Simulation summary

Calculations on interstitial H near the Al2O3/Al0.25Ga0.75N(0001) interface (4.8 Å into the amorphous Al2O3 from interface 1, the Ga face, (0001), of Al0.25Ga0.75N against Al2O3, bonded to 1 O at charge +1, bonded to 1 Al at charge -1) with TASK (remark: one site in one model; shallow levels aren't counted) yield a most stable defect charge state with the Fermi energy at the valence-band maximum of Al0.25Ga0.75N of 1 e and a stable charge state for the Fermi level at the Al0.25Ga0.75N conduction band minimum of -1 e.
With TASK, we obtain for interstitial H near the interface of SiO2 on the polar faces of Al0.25Ga0.75N (1.5 Å into the amorphous SiO2 from interface 1, the metal face, (0001), of Al0.25Ga0.75N against SiO2, bonded to 1 O at charge +1, bonded to 1 Ga at charge -1) (remark: one site in one model; shallow levels aren't counted) a most stable defect charge state with the Fermi energy at the valence-band maximum of Al0.25Ga0.75N of 1 e and a stable charge state for the Fermi level at the Al0.25Ga0.75N conduction band minimum of -1 e.
With HISS, we obtain for interstitial H near Si3N4 on polar Al0.25Ga0.75N faces (2.0 Å into the amorphous Si3N4 from interface 2, the N face, (000-1), of Al0.25Ga0.75N against Si3N4, bonded to 1 N at charge +1, bonded to 1 N at charge -1) (remark: one site in one model; shallow levels aren't counted; includes a wider rearrangement of the stack; the defect moves or rebonds away from this site; the H stays a proton, with its electrons on the stack's own atoms) a most stable defect charge state with the Fermi energy at the valence-band maximum of Al0.25Ga0.75N of 1 e and a stable charge state for the Fermi level at the Al0.25Ga0.75N conduction band minimum of -1 e.